{"compound": "orthorhombic CsPbSnI5", "space_group": "Fmmm, orthorhombic", "system": "+0.5% [010] uniaxial strain", "method": "PET-OMAD-S (machine-learned potential)", "energy difference ΔE with respect to the unstrained lattice [meV atom⁻¹]": 0.092, "stress along the uniaxial loading direction (positive for tension) [GPa]": 0.151}
{"compound": "orthorhombic MgCdSn2O6", "space_group": "Pmn21, orthorhombic", "system": "+0.75% biaxial strain parallel to (001)", "method": "MACE-MPA-0 (machine-learned potential)", "energy difference ΔE with respect to the unstrained lattice [meV atom⁻¹]": 1.143, "mean biaxial stress (tension positive) [GPa]": 2.024}
{"compound": "CdZn5O6", "space_group": "Cm", "system": "+0.8% biaxial strain in the (100) plane", "method": "PET-MAD-S 1.6 (machine-learned potential)", "energy difference ΔE with respect to the unstrained lattice [meV atom⁻¹]": 0.831, "mean biaxial stress (tension positive) [GPa]": 1.318}
{"compound": "trigonal Hf2TiS3Se3", "space_group": "P3m1, trigonal", "system": "biaxially strained by +2.4% in the (0001) plane, cell otherwise fixed", "method": "PET-OMAD-S+D3(BJ) (machine-learned potential)", "energy difference ΔE with respect to the unstrained lattice [meV atom⁻¹]": 10.85, "mean biaxial stress (tension positive) [GPa]": 3.385}